Formula	System	Functional	Remark	Result
amorphous In-Ga-O with In:Ga = 3:1	In atom (bonded to 6 O; 3.74 Å from the defect) at interstitial H (charge -1; as H on metal; nearest metals In at 1.8 Å, Ga at 2.1 Å, In at 2.7 Å, In at 2.9 Å and In at 3.3 Å)	LAK on r2SCAN geometries	such values missed their lab check, which had only other elements; a learned potential made the glass; usually not the lowest form at this charge; the sign means little, as η is near 1	¹¹⁵In nuclear quadrupole coupling constant (C_Q) 113 MHz
amorphous In-Ga-Zn-O (In:Ga:Zn = 5:1:3)	In atom (neighbours O at 2.10, 2.12, 2.20 and 2.22 Å; H at 1.83 Å; nearest metal In at 3.04 Å; 1.83 Å from the defect) at an O vacancy with one H 2.5 Å away (charge -1; as H on metal; the missing O was bonded to 3 In and 1 Zn; the metals nearest to the vacant site are In at 1.6 Å, In at 1.8 Å, Zn at 2.7 Å, In at 2.7 Å and In at 3.3 Å)	r²SCAN	such values missed their lab check, which had only other elements; a learned potential made the glass; metals trap two of the electrons, and in HSE06 such forms are almost never as stable as charge +1	¹¹⁵In nuclear quadrupole coupling constant (C_Q) 269 MHz; EFG asymmetry parameter η 0.62
amorphous In-Ga-Zn-O (In:Ga:Zn = 2:3:1)	In atom (bonded to 5 O at 2.06 to 2.19 Å), quenched, defect-free, sample ID 3	r²SCAN	such values missed their lab check, which had only other elements; a learned potential made the glass	¹¹⁵In nuclear quadrupole coupling constant (C_Q) -197 MHz; EFG asymmetry parameter η 0.43
amorphous In-Zn-O with In:Zn = 1:2	In atom (bonded to 5 O at 2.04 to 2.28 Å), quenched, defect-free, sample ID 5	r²SCAN	such values missed their lab check, which had only other elements; a learned potential made the glass; the sign means little, as η is near 1	¹¹⁵In nuclear quadrupole coupling constant (C_Q) -284 MHz; EFG asymmetry parameter η 0.91
amorphous In-Ga-Zn-O (In:Ga:Zn = 3:1:1)	In atom (bonded to 6 O at 2.08 to 2.31 Å), quenched, defect-free, sample ID 8	r²SCAN	such values missed their lab check, which had only other elements; a learned potential made the glass	¹¹⁵In nuclear quadrupole coupling constant (C_Q) -195 MHz; EFG asymmetry parameter η 0.57
amorphous In-Ga-Zn-O (In:Ga:Zn = 4:1:1)	In atom (bonded to 5 O at 2.00 to 2.29 Å), quenched, defect-free, sample ID 6	r²SCAN	such values missed their lab check, which had only other elements; a learned potential made the glass	¹¹⁵In nuclear quadrupole coupling constant (C_Q) -355 MHz; EFG asymmetry parameter η 0.48
amorphous In2O3	In atom (bonded to 5 O and 1 H; to 6 O without the defect; 2.04 Å from the defect) at an O vacancy holding two H (charge +2; as one H on metal and a hydroxyl; the missing O was bonded to 3 In; nearest metals In at 2.2 Å, In at 2.3 Å, In at 2.4 Å, In at 3.2 Å and In at 3.2 Å)	HSE06 on r2SCAN geometries	such values missed their lab check, which had only other elements; a learned potential made the glass; the sign means little, as η is near 1	¹¹⁵In nuclear quadrupole coupling constant (C_Q) 140 MHz
amorphous In-Zn oxide (In:Zn = 5:1)	In atom (bonded to 5 O at 2.09 to 2.25 Å), defect-free, quenched sample 6	r²SCAN	such values missed their lab check, which had only other elements; a learned potential made the glass	¹¹⁵In nuclear quadrupole coupling constant (C_Q) 249 MHz; EFG asymmetry parameter η 0.34
amorphous In-Ga-O with In:Ga = 2:1	In atom (bonded to 5 O at 2.03 to 2.18 Å), quenched, defect-free, sample ID 4	HSE06 on r2SCAN geometries	such values missed their lab check, which had only other elements; a learned potential made the glass	¹¹⁵In nuclear quadrupole coupling constant (C_Q) -235 MHz
amorphous In-Ga-O with In:Ga = 1:1	In atom (bonded to 4 O and 1 H; to 5 O without the defect; 2.10 Å from the defect) at an O vacancy holding one H (charge +1; as H on metal; the missing O was bonded to 3 In and 1 Ga; nearest metals In at 2.0 Å, In at 2.1 Å, Ga at 2.4 Å, In at 2.6 Å and In at 3.8 Å)	HSE06 on r2SCAN geometries	such values missed their lab check, which had only other elements; a learned potential made the glass	¹¹⁵In nuclear quadrupole coupling constant (C_Q) -239 MHz
amorphous In-Ga-Zn-O (In:Ga:Zn = 5:1:6)	In atom (bonded to 6 O at 2.12 to 2.32 Å), quenched, defect-free, sample ID 7	r²SCAN	such values missed their lab check, which had only other elements; a learned potential made the glass	¹¹⁵In nuclear quadrupole coupling constant (C_Q) 225 MHz; EFG asymmetry parameter η 0.18
amorphous In-Ga-Zn-O (In:Ga:Zn = 10:1:1)	In atom (bonded to 5 O; 2.75 Å from the defect) at an O vacancy holding one H (charge +1; as H on metal; the missing O was bonded to 3 In and 1 Zn; nearest metals In at 2.2 Å, In at 2.3 Å, Zn at 2.7 Å, In at 2.7 Å and Zn at 3.6 Å)	LAK on r2SCAN geometries	such values missed their lab check, which had only other elements; a learned potential made the glass	¹¹⁵In nuclear quadrupole coupling constant (C_Q) -418 MHz
amorphous In-Ga-Zn-O (In:Ga:Zn = 2:1:2)	In atom (bonded to 5 O; 2.75 Å from the defect) at two interstitial H from a split H2 (charge 0; as one H on metal and a hydroxyl; the metals nearest to either H are Zn at 1.6 Å, In at 2.7 Å, In at 2.8 Å, Zn at 2.8 Å and In at 3.1 Å)	HSE06 on r2SCAN geometries	such values missed their lab check, which had only other elements; a learned potential made the glass	¹¹⁵In nuclear quadrupole coupling constant (C_Q) 87 MHz
InGaZnO4 with an amorphous structure	In atom (bonded to 6 O; 3.39 Å from the defect) at interstitial H (charge +1; as a hydroxyl; nearest metals Ga at 2.3 Å, In at 2.5 Å, Zn at 2.5 Å, In at 2.8 Å and In at 3.4 Å)	LAK on r2SCAN geometries	such values missed their lab check, which had only other elements; a learned potential made the glass; includes a lasting rearrangement of the glass	¹¹⁵In nuclear quadrupole coupling constant (C_Q) -234 MHz
amorphous In-Zn-O with In:Zn = 2:1	In atom (with a share of the trapped electrons; neighbours O at 2.12, 2.14, 2.21, 2.21 and 2.38 Å; nearest metal In at 2.81 Å; 4.39 Å from the defect) at interstitial H (charge -1; as a hydroxyl; nearest metals In at 2.4 Å, In at 2.5 Å, In at 2.6 Å, Zn at 2.6 Å and In at 2.9 Å)	HSE06 on r2SCAN geometries	such values missed their lab check, which had only other elements; a learned potential made the glass; the structure isn't a minimum in HSE06; it may ionize in a larger cell; metals trap two of the electrons, and in HSE06 such forms are almost never as stable as charge +1; includes a lasting rearrangement of the glass	¹¹⁵In nuclear quadrupole coupling constant (C_Q) 132 MHz; EFG asymmetry parameter η 0.20
amorphous In-Ga-Zn oxide (In:Ga:Zn = 1:3:2)	In atom (bonded to 5 O; 3.29 Å from the defect) at interstitial H (charge +1; as a hydroxyl; nearest metals Ga at 2.4 Å, In at 2.5 Å, In at 2.5 Å, Zn at 2.7 Å and Ga at 2.9 Å)	r²SCAN	such values missed their lab check, which had only other elements; a learned potential made the glass	¹¹⁵In nuclear quadrupole coupling constant (C_Q) 258 MHz; EFG asymmetry parameter η 0.59
amorphous In-Ga-O with In:Ga = 1:2	In atom (bonded to 6 O; 2.61 Å from the defect) at interstitial H (charge +1; as a hydroxyl; nearest metals Ga at 2.3 Å, In at 2.6 Å, In at 2.6 Å, Ga at 2.7 Å and Ga at 2.7 Å)	LAK on r2SCAN geometries	such values missed their lab check, which had only other elements; a learned potential made the glass; the sign means little, as η is near 1	¹¹⁵In nuclear quadrupole coupling constant (C_Q) 205 MHz
amorphous In-Zn-O with In:Zn = 1:1	In atom (bonded to 5 O at 2.04 to 2.34 Å), quenched, defect-free, sample ID 7	HSE06 on r2SCAN geometries	such values missed their lab check, which had only other elements; a learned potential made the glass	¹¹⁵In nuclear quadrupole coupling constant (C_Q) -369 MHz
amorphous In-Ga-Zn oxide (In:Ga:Zn = 3:2:1)	In atom (neighbours O at 2.04, 2.11, 2.23, 2.23 and 2.36 Å; H at 1.78 Å; nearest metal Ga at 3.09 Å; 1.78 Å from the defect) at interstitial H (charge -1; as H on metal; nearest metals In at 1.8 Å, In at 2.2 Å, Zn at 2.8 Å, In at 3.2 Å and Ga at 3.4 Å)	LAK on r2SCAN geometries	such values missed their lab check, which had only other elements; a learned potential made the glass; usually not the lowest form at this charge; the sign means little, as η is near 1	¹¹⁵In nuclear quadrupole coupling constant (C_Q) -272 MHz; EFG asymmetry parameter η 1
amorphous In-Ga-Zn-O (In:Ga:Zn = 2:1:3)	In atom (bonded to 6 O at 2.11 to 2.53 Å), quenched, defect-free, sample ID 6	HSE06 on r2SCAN geometries	such values missed their lab check, which had only other elements; a learned potential made the glass	¹¹⁵In nuclear quadrupole coupling constant (C_Q) 154 MHz
amorphous In-Zn-O with In:Zn = 1:3	In atom (bonded to 5 O; 3.09 Å from the defect) at interstitial H (charge +1; as a hydroxyl; nearest metals Zn at 2.4 Å, In at 2.5 Å, Zn at 2.5 Å, In at 2.6 Å and Zn at 3.0 Å)	LAK on r2SCAN geometries	such values missed their lab check, which had only other elements; a learned potential made the glass	¹¹⁵In nuclear quadrupole coupling constant (C_Q) -272 MHz
amorphous In-Ga-O with In:Ga = 1:5	In atom (with a share of the trapped electrons; neighbours O at 2.24, 2.25, 2.27 and 2.28 Å; nearest metal In at 2.95 Å; 5.06 Å from the defect) at interstitial H (charge -1; as a hydroxyl; nearest metals Ga at 2.4 Å, Ga at 2.7 Å, In at 2.7 Å, Ga at 2.8 Å and In at 3.2 Å)	LAK on r2SCAN geometries	such values missed their lab check, which had only other elements; a learned potential made the glass; it may ionize in a larger cell; metals trap two of the electrons, and in HSE06 such forms are almost never as stable as charge +1	¹¹⁵In nuclear quadrupole coupling constant (C_Q) 336 MHz; EFG asymmetry parameter η 0.73
amorphous In-Ga-Zn-O (In:Ga:Zn = 2:1:1)	In atom (bonded to 6 O; 3.95 Å from the defect) at an O vacancy holding two H (charge 0; as two H on metals; the missing O was bonded to 1 In, 2 Ga and 1 Zn; nearest metals Ga at 1.7 Å, Zn at 1.8 Å, In at 2.2 Å, Ga at 3.1 Å and In at 3.7 Å)	HSE06 on r2SCAN geometries	such values missed their lab check, which had only other elements; a learned potential made the glass	¹¹⁵In nuclear quadrupole coupling constant (C_Q) 134 MHz
amorphous In-Ga-Zn-O (In:Ga:Zn = 1:2:1)	In atom (bonded to 6 O at 2.08 to 2.48 Å), quenched, defect-free, sample ID 6	HSE06 on r2SCAN geometries	such values missed their lab check, which had only other elements; a learned potential made the glass	¹¹⁵In nuclear quadrupole coupling constant (C_Q) -260 MHz